[HSE06 hybrid DFT] HfMoN2 (Pnnm): computed band gap Eg = 0.00 eV
[HSE06 hybrid DFT] Cd3ZnTe4 (Amm2), uniaxial [100] strain of -3%: computed band gap Eg = 1.44 eV
[HSE06 hybrid DFT] KTaO3 (Pm-3m): computed band gap Eg = 3.57 eV [experiment: band gap 3.42 eV]
[M06-HF] K2AgIrCl6 (P-3m1) (remark: doubtful: the step to a band edge, which was taken from another method's bands, may not hold here): computed band gap Eg = 9.22 eV
[HISS] MnFeIn2 (P4/mmm) (remark: doubtful: it relaxed to a cell whose proportions differ from the given one's by over 8%): computed band gap Eg = 0.00 eV
[HSE06 hybrid DFT] Mg2Ag2Ga2SeS5 (P1): computed band gap Eg = 2.00 eV
[HSE06 hybrid DFT] SrCo3Al2 (P6/mmm): computed band gap Eg = 0.00 eV
[HSE06 hybrid DFT] ScNiCuZn (F-43m): computed band gap Eg = 0.00 eV